Calculated properties

monoclinic Ir3Ta2MgSb3 (No. 9), N dopant on a Sb site, 4a site at (0.27, 0.42, 0.75) | DD-RSH-CAM | transition level above valence band (-2/-3): 0.67 eV | transition level below conduction band (-2/-3): 0.71 eV | transition level above valence band (-3/-4): 0.97 eV | transition level below conduction band (-3/-4): 0.41 eV